At the HSEsol level, a Ge_C center (site 3 of 3) in Ti₈C₄O₃ in C2/m, no. 12 (sublattice concentration 1/8) shows an electronic density of states near the Fermi level (within about 0.4 eV) of 0.327 states/eV per atom.

According to r²SCAN+rVV10, a Sr_K center in KFeF₃ (potassium trifluoroferrate(II)) in Pm-3m, no. 221 (sublattice concentration 1/8) (remark: doubtful: the cells may be in different spin or electronic states, so their differences needn't come from the stated change) has an electronic density of states near the Fermi level (within about 0.4 eV) of 0.276 states/eV per atom.

At the HSE06 hybrid DFT level, La₂AsTe in R-3m, no. 166 shows an electronic density of states near the Fermi level (within about 0.4 eV) of 0.344 states/eV per atom.

At the r²SCAN+rVV10 level, a Co_Ti center in cubic titanous fluoride (sublattice concentration 1/8) (remark: doubtful: the run may have ended in a false, metastable or unconverged electronic or spin state) shows an electronic density of states near the Fermi level (within about 0.4 eV) of 0.473 states/eV per atom, a spin polarization around the Fermi energy of 45.29 %, a total spin moment ms of the cell of 8.369 μ_B and a highest spin magnetic moment among all atomic sites of 2.535 μ_B.

At the DFT (PBEsol) level, a Se_O center (4-fold site) in iridium nickel silver oxide (IrNi₂AgO₆) in R3, no. 146 (sublattice concentration 1/24) shows an electronic density of states near the Fermi level (within about 0.4 eV) of 0.632 states/eV per atom, a spin polarization around the Fermi energy of -10.63 %, a total spin moment ms of the cell of 5.096 μ_B and a highest spin magnetic moment among all atomic sites of 1.157 μ_B.

At the DFT (PBEsol) level, a K_Sr center in lithium strontium ruthenium oxide (LiSr₂RuO₆) in P2₁/c, no. 14 (sublattice concentration 1/8) shows an electronic density of states near the Fermi level (within about 0.4 eV) of 0.457 states/eV per atom, a total spin moment ms of the cell of 0.000 μ_B and a highest spin magnetic moment among all atomic sites of 0.000 μ_B.

At the r²SCAN+SOC level, a neutral Cᵢ center in Rh-Pd compound RhPd₃ in Pm-3m, no. 221 (32-atom simulation cell) shows an electronic density of states near the Fermi level (within about 0.4 eV) of 1.466 states/eV per atom.

At the r2SCAN meta-GGA level, the Ti-Ta compound Ti₂Ta₅ in I4/mmm, no. 139 shows an electronic density of states near the Fermi level (within about 0.4 eV) of 1.498 states/eV per atom.

At the rVV10 level, an Ir_Nb center (site 2 of 2) in NbSe₂ (niobium(IV) selenide) in P6₃/mmc, no. 194 (sublattice concentration 1/12) shows an electronic density of states near the Fermi level (within about 0.4 eV) of 0.635 states/eV per atom.

According to r2SCAN meta-GGA, the Ca-Cu-Zn compound CaCu₂Zn₂ in I4/mmm, no. 139 has an electronic density of states near the Fermi level (within about 0.4 eV) of 0.421 states/eV per atom.

At the HSE12s level, a neutral Ir vacancy (site 3 of 3) in La4Ir3Cu in Pmm2 (32-atom cell) shows an electronic density of states near the Fermi level (within about 0.4 eV) of 0.534 states/eV per atom.

At the rev-vdW-DF2 level, a neutral V vacancy (site 1 of 2) in HfV6Ga6 in Immm (26-atom cell) shows an electronic density of states near the Fermi level (within about 0.4 eV) of 0.884 states/eV per atom.

At the rMS-RPBEl level, the Co-Mn compound CoMn in Pm-3m, no. 221 shows an electronic density of states near the Fermi level (within about 0.4 eV) of 0.713 states/eV per atom, a spin polarization around the Fermi energy of 77.46 % and a highest spin magnetic moment among all atomic sites of 2.992 μ_B.

At the HSE06 hybrid DFT level, an In_Pd center (site 2 of 3) in La-Pt-Pd compound La₄PtPd₃ in Pmm2, no. 25 (8.33% In doping) shows an electronic density of states near the Fermi level (within about 0.4 eV) of 0.624 states/eV per atom.

At the vdW-DF2 level, a Si_Sn center in hexagonal PtSn (sublattice concentration 1/24) shows an electronic density of states near the Fermi level (within about 0.4 eV) of 0.457 states/eV per atom.

According to BEEF-vdW, copper iron sulfide (CuFe₂S₃) in Pnma, no. 62 has an electronic density of states near the Fermi level (within about 0.4 eV) of 0.707 states/eV per atom.

According to r2SCAN meta-GGA, an Al_Fe center (site 2 of 4) in Y-Ti-Fe compound Y₃TiFe₈ in Cm, no. 8 (sublattice concentration 1/24) (remark: doubtful) has an electronic density of states near the Fermi level (within about 0.4 eV) of 0.673 states/eV per atom, a spin polarization around the Fermi energy of -49.12 %, a total spin moment ms of the cell of 39.87 μ_B and a highest spin magnetic moment among all atomic sites of 2.600 μ_B.

At the LDA (VWN) level, barium tin rhodium germanide (BaSnRhGe₂) in Fmm2, no. 42 shows an electronic density of states near the Fermi level (within about 0.4 eV) of 0.437 states/eV per atom.

According to r²SCAN+rVV10, the V-Cr-Mn compound V₄CrMn₃ in P4/mmm, no. 123 (remark: doubtful: the average over energy may be far from the value at the Fermi level itself, and can even change the other way) has an electronic density of states near the Fermi level (within about 0.4 eV) of 0.519 states/eV per atom.

At the r²SCAN+SOC level, a neutral Au_Cu center in Ca-Au-Cu compound CaAu₁₀Cu₂ in P-1, no. 2 (26-atom simulation cell) shows an electronic density of states near the Fermi level (within about 0.4 eV) of 0.271 states/eV per atom.

At the r2SCAN meta-GGA level, a Se_Te center (next to 3 Cu and 1 Sn) in copper tin telluride (Cu₂SnTe₃) in Cm, no. 8 (sublattice concentration 1/15) shows an electronic density of states near the Fermi level (within about 0.4 eV) of 0.172 states/eV per atom.

According to r²SCAN+SOC, a neutral Ge_Sn center (site 4 of 5) in Sn₅Ge₂Si₅ in P3m1, no. 156 (36-atom simulation cell) has an electronic density of states near the Fermi level (within about 0.4 eV) of 0.067 states/eV per atom.

According to r²SCAN+SOC, a neutral Pd vacancy (site 2 of 5) in MgZr3Pd12 in P4/mmm (32-atom cell) has an electronic density of states near the Fermi level (within about 0.4 eV) of 0.335 states/eV per atom.

According to DFT (PBEsol), a neutral V_N center (site 2 of 4) in Ti₃Nb₂CN₄ in I4mm, no. 107 (50-atom simulation cell) has an electronic density of states near the Fermi level (within about 0.4 eV) of 0.394 states/eV per atom.